uncovered monoclinic HfO₂(1̄11), reaction WF6 → WF5* + F* (dissociative adsorption), periodic surface cell, 1.31 nm²; HSE06-D3(BJ)//r2SCAN+rVV10 (remark: r2SCAN+rVV10 missed its lab check on barriers); activation barrier relative to the adsorbed state: 0.29 eV; ΔETS with reactants at infinite separation as reference: -2.38 eV; reverse barrier: 0.37 eV
H/Ge(100)-(2×1) with H-Ge-Ge-H dimers, etch step Br2(g) → Br (on a further H) + Br (on the site's own Ge and its neighbour Ge), with the surface's Ge-Ge (the named bond) and Ge-H parted, which frees HBr (the first reaction of Br2 near the Ge-Ge dimer bond of (*Ge)2(*GeH)GeBr), supercell cross-section 1.28 nm²; HSE06-D3(BJ)//r2SCAN+rVV10 (remark: r2SCAN+rVV10 missed its lab check on barriers; another bond may react more easily); activation barrier relative to the adsorbed reactants: 0.43 eV; saddle-point energy relative to the separated-reactant asymptote: -0.02 eV; reverse barrier: 1.22 eV
otherwise bare GaSb(110), reaction H2(g) + CH3* → H* + CH4(g) (exchange with a surface group; the molecule's H atom bonds to the surface group's C atom, and the rest of the molecule stays on the surface) at a surface Ga atom, H bonded to a neighbouring Sb, A = 1.58 nm² per cell; r2SCAN+rVV10 (remark: not checked against measurements); activation barrier relative to the adsorbed state: 1.46 eV; ΔETS with reactants at infinite separation as reference: 1.38 eV; reverse activation barrier measured from the adsorbed final state: 1.66 eV; ΔE‡_overall, largest rise from any state to a subsequent one, desorption step included: 1.46 eV
hydroxylated rutile-SnO₂(110) carrying 4.7 terminal OH nm⁻² and 4.7 bridging OH nm⁻², reaction O-InEt2* + H2O → O-InEt(OH)* + C2H6 (co-reactant's ligand exchange; following O-H* + InEt3 → O-InEt2* + C2H6; the grafted In is bonded to one O and one OH of the surface), periodic surface cell, 1.29 nm²; r2SCAN+rVV10 (remark: this method missed its lab check on barriers; a higher saddle may lie on the way; sensitive to the slab's thickness); activation barrier relative to the adsorbed state: 0.93 eV; ΔETS with reactants at infinite separation as reference: 0.13 eV; Eb,rev from an intermediate state: 1.78 eV
a-Al₂O₃ with an areal fluorine density of 7.2×10¹⁴ cm⁻², ligand transfer F* + AlCl2(CH3) → Cl* + AlFCl(CH3), which hands Cl to a top Al atom (originally bonded to 2 O and 2 F), 1.11 nm^2 surface supercell; ωB97M-V//r2SCAN+rVV10 (remark: r2SCAN+rVV10 missed its lab check on barriers; a higher saddle may lie on the way; one patch of a glass that a learned potential made; the surface is metastable, as it has a lower form); activation barrier relative to the adsorbed state: 0.62 eV; saddle-point energy relative to the separated reactants: -1.30 eV; reverse reaction barrier with the products still adsorbed: 0.17 eV; max_(i<j) (Ej − Ei) along the reaction path, including desorption: 1.89 eV
(101) face of α-cristobalite (SiO₂) bearing 4.9 single silanols (≡Si–OH) per square nanometre, reaction O-Ti(C5Me5)(OMe)2* + H2O → O-Ti(C5Me5)(OH)(OMe)* + MeOH (co-reactant's ligand exchange; following O-H* + Ti(C5Me5)(OMe)3 → O-Ti(C5Me5)(OMe)2* + MeOH; the grafted Ti is bonded to one O of the surface), slab area 1.63 nm² per cell; r2SCAN+rVV10 (remark: this method missed its lab check on barriers); energy barrier relative to the adsorbed reactants: 0.70 eV; saddle-point energy relative to the reactant asymptote: -0.06 eV; E(TS) − E(adsorbed products): 0.06 eV; effective activation barrier E_eff (maximum height of any state above any preceding state, desorption included): 0.93 eV
bare (110) face of InP, reaction Sb(CH3)3(g) → Sb(CH3)2* + CH3* (dissociative adsorption; Sb(CH3)2 goes to the P atom and CH3 to the In atom) at two top atoms that face each other across a trough (bare In and bare P), slab area 1.47 nm² per cell; r2SCAN+rVV10 (remark: this method missed its lab check on barriers); energy barrier relative to the adsorbed reactants: 1.16 eV; saddle-point energy relative to the reactant asymptote: 0.05 eV; reverse barrier: 0.72 eV
amorphous Hf2Si2O5N2, reaction Hf-O + NH3 → Hf-NH2 + H-O of one molecule with one Hf-O bond, at one 2.02 Å bond picked for a low transition state, with the attacked Hf bonded to 6 O, and the leaving O to 2 Hf at an angle of 104° to the bond; PBE0-D3(BJ) on r2SCAN+rVV10 geometries (remark: barely checked against measurements; a learned potential made the glass; other bonds change too; probably about 0.2 eV too low, to judge by coupled cluster on molecules; the search is unsure in glasses with a metal; includes the molecule's move from another atom, where it may react more easily); barrier height from the molecule's lowest-energy configuration adjacent to the bond: 0.34 eV
LiF (100) surface, ligand transfer F* + BCl3 → Cl* + BFCl2, which hands Cl to a top Li atom (originally bonded to 5 F), 1.18 nm^2 surface supercell; rev-vdW-DF2//r2SCAN+rVV10 (remark: r2SCAN+rVV10 missed its lab check on barriers; a lower path may exist; the saddle may be that of another motion); activation barrier relative to the adsorbed state: 0.48 eV; saddle-point energy relative to the separated reactants: -0.14 eV; reverse barrier (from the adsorbed state): 0.37 eV
hydrogen-terminated silicon (110) with one Si-H bond per top-layer atom, etch step H2O2(g) → H2O (near the surface, with no covalent bond to it) + O (on the site's own Si and its neighbour Si), with the surface's Si-Si (the named bond) parted (the first reaction of H2O2 near the Si-Si chain bond of (*Si)(*SiH)2SiH), supercell cross-section 1.25 nm²; rev-vdW-DF2//r2SCAN+rVV10 (remark: r2SCAN+rVV10 missed its lab check on barriers; another bond may react more easily); activation barrier relative to the adsorbed reactants: 0.61 eV; saddle-point energy relative to the separated-reactant asymptote: 0.43 eV; reverse barrier: 4.94 eV; overall energy barrier (largest rise from any state to a later one): 0.61 eV
β-Si₃N₄(0001) terminated with 6.0 NH₂ and 6.0 NH groups per nm², reaction N-H* + Si(NCO)4 → N-Si(NCO)3* + HNCO (first ligand exchange), slab area 1.50 nm² per cell; HSE06-D3(BJ)//r2SCAN+rVV10 (remark: r2SCAN+rVV10 missed its lab check on barriers); energy barrier relative to the adsorbed reactants: 0.29 eV; saddle-point energy relative to the reactant asymptote: -0.50 eV; E(TS) − E(adsorbed products): 0.61 eV; effective activation barrier E_eff (maximum height of any state above any preceding state, desorption included): 0.48 eV
bare diamond(100) with symmetric dimers (2×1), etch step CHF3(g) → CF2 (near the surface, with no covalent bond to it) + F (on 1 C) + H (on 1 C) (CHF3 breaking its C-F bond), supercell cross-section 1.01 nm²; rev-vdW-DF2//r2SCAN+rVV10 (remark: not checked against measurements; its electronic state is in doubt; other bonds change too; r2SCAN+rVV10's magnetism here may be an artefact); activation barrier relative to the adsorbed reactants: 1.66 eV; saddle-point energy relative to the separated-reactant asymptote: 1.44 eV; reverse barrier: 2.07 eV; overall energy barrier (largest rise from any state to a later one): 1.66 eV
clean (001) surface of germanium with 2×1 periodicity, reaction PH3(g) → PH2* + H* (dissociative adsorption; PH2 goes to the B atom and H to the Ge atom) at the two atoms of one dimer (bare Ge and bare B), periodic surface cell, 2.56 nm²; HSE06-D3(BJ)//r2SCAN+rVV10 (remark: r2SCAN+rVV10 missed its lab check on barriers); activation barrier relative to the adsorbed state: 1.01 eV; ΔETS with reactants at infinite separation as reference: -0.57 eV; reverse barrier: 1.10 eV
clean zb ZnS(110) slab, etch step CH3F(g) → CH3 (on 1 S) + F (on 1 Zn) (CH3F breaking its C-F bond), 1.22 nm^2 surface supercell; HSE06-D3(BJ)//r2SCAN+rVV10 (remark: not checked against measurements); activation barrier relative to the adsorbed state: 1.29 eV; saddle-point energy relative to the separated reactants: 0.88 eV; reverse barrier: 1.21 eV; overall barrier (largest rise from any state to a later one): 1.29 eV
hydroxylated wurtzite ZnO(0001) with 5.6 bridging OH/nm², reaction O-ZnMe* + H2O → O-Zn(OH)* + CH4 (co-reactant's ligand exchange; following O-H* + ZnMe2 → O-ZnMe* + CH4; the grafted Zn is bonded to one O and one OH of the surface), periodic surface cell, 1.08 nm²; ωB97M-V//r2SCAN+rVV10 (remark: r2SCAN+rVV10 missed its lab check on barriers; a lower path may exist; the barrier may be largely the molecule's release from another site; the polar slab has an unscreened field); activation barrier relative to the adsorbed state: 1.43 eV; ΔETS with reactants at infinite separation as reference: 0.33 eV; reverse activation barrier measured from the adsorbed final state: 1.30 eV
otherwise clean GaN(101̄0) surface with a lone In atom in the nearest same-kind top site that isn't bonded to the site, reaction CH3* + H* → CH4(g) (recombinative desorption) at two bonded surface atoms (Ga-CH3 and N-H), periodic surface cell, 1.32 nm²; rev-vdW-DF2//r2SCAN+rVV10 (remark: r2SCAN+rVV10 missed its lab check on barriers); energy barrier: 2.33 eV; reverse activation barrier measured from the adsorbed final state: 1.05 eV
LaCl₃ (101̄0) surface, ligand transfer Cl* + Hhfac → hfac* + HCl, which hands hfac to a top La atom (originally bonded to 8 Cl), 1.96 nm^2 surface supercell; ωB97M-V//r2SCAN+rVV10 (remark: r2SCAN+rVV10 missed its lab check on barriers); activation barrier relative to the adsorbed state: 0.71 eV; saddle-point energy relative to the separated reactants: -0.37 eV; reverse reaction barrier with the products still adsorbed: 0.09 eV; max_(i<j) (Ej − Ei) along the reaction path, including desorption: 0.86 eV
(2×1)-reconstructed Si₀.₅Ge₀.₅(100) surface with each dimer atom terminated by one hydrogen atom, etch step (*Ge)(*Si)(*SiH)Ge(OH) + H2O(g) + H2O(g) → (*Ge)(*Si)Ge(OH)2 + *SiH2 + H2O(g) (H2O breaking the Ge-Si dimer bond, with a second H2O as the proton's relay), at the Ge initially bonded to O (1.81 Å), Si (2.40 Å), Si (2.48 Å) and Ge (2.45 Å), breaking its 2.48 Å bond, 1.22 nm² cell; HSE06-D3(BJ)//r2SCAN+rVV10 (remark: r2SCAN+rVV10 missed its lab check on barriers; a higher saddle may lie on the way; a lower path may exist; one random arrangement of the alloy; the saddle covers only part of the step); activation barrier relative to the adsorbed reactants: 1.51 eV; saddle-point energy relative to the separated-reactant asymptote: 0.60 eV; E(TS) − E(adsorbed products): 1.24 eV
InAs(110) clean surface, reaction H2O(g) → OH* + H* (dissociative adsorption; OH goes to the In atom and H to the As atom) at two bonded surface atoms (bare In and bare As), periodic surface cell, 1.57 nm²; r2SCAN+rVV10 (remark: this method missed its lab check on barriers); activation barrier relative to the adsorbed state: 1.59 eV; ΔETS with reactants at infinite separation as reference: 0.71 eV; reverse barrier: 0.51 eV
Si₂N₂O in non-crystalline form, reaction Si-O + H2S → Si-SH + H-O of one molecule with one Si-O bond, single typical site: bond length 1.64 Å, Si under attack with 1 O and 3 N neighbors, departing O with 2 Si neighbors and a bond angle of 133°; r2SCAN on r2SCAN+rVV10 geometries (remark: barely checked against measurements; a learned potential made the glass; other bonds change too; probably about 0.2 eV too low, to judge by coupled cluster on molecules; includes the molecule's move from another atom, where it may react more easily; the attacked bond doesn't fully break); barrier height from the molecule's lowest-energy configuration adjacent to the bond: 2.14 eV
otherwise H-covered 4H-SiC(0001), reaction H(g) + NH2* → NH* + H2(g) (abstraction by a radical) at a surface Si atom, a neighbouring Si bears H, 0.98 nm² cell; ωB97M-V//r2SCAN+rVV10 with a CCSD(T) cluster correction (remark: r2SCAN+rVV10 missed its lab check on barriers); activation barrier relative to the adsorbed state: 0.83 eV; ΔETS with reactants at infinite separation as reference: 0.84 eV; reverse activation barrier measured from the adsorbed final state: 0.46 eV; ΔE‡_overall, largest rise from any state to a subsequent one, desorption step included: 0.84 eV
H-passivated InN(0001) (2×2) surface with N adatoms, reaction CH3(g) + H* → CH4(g) (abstraction by a radical) at a surface N adatom, periodic surface cell, 1.30 nm²; HSE06-D3(BJ)//r2SCAN+rVV10 (remark: r2SCAN+rVV10 missed its lab check on barriers; a higher saddle may lie on the way; an electron probably moves on adsorption; the barrier may be largely the molecule's release from another site; the surface has already gained unpaired spins); activation barrier relative to the adsorbed state: 1.30 eV
clean Si(001)-2×1, strained by +1.5% in its plane, reaction Pb (adatom) + Si (top layer) → Pb (top layer) + Si (adatom) (an adatom's exchange into the top layer), 2.44 nm² cell; r2SCAN+rVV10 (remark: not checked against measurements; a bare dimer is flat rather than buckled in some state; a structure isn't fully relaxed; its electronic state is in doubt; on this stretched face a flat dimer may be lower); energy barrier: 1.81 eV; reverse barrier: 1.39 eV
a-Si:H (10% H, H₁₂Si₁₀₈ cell), reaction Si-H + CH3OH → Si-OCH3 + H2 of one molecule with one Si-H bond, at a 1.5 Å bond chosen as representative, where the Si under attack has one H neighbor at 1.50 Å and three Si at 2.38, 2.39 and 2.41 Å, and the leaving H is bound to 1 Si; rev-vdW-DF2 on r2SCAN+rVV10 geometries (remark: barely checked against measurements; a learned potential made the glass; probably about 0.2 eV too low, to judge by coupled cluster on molecules); barrier height from the molecule's lowest-energy configuration adjacent to the bond: 2.37 eV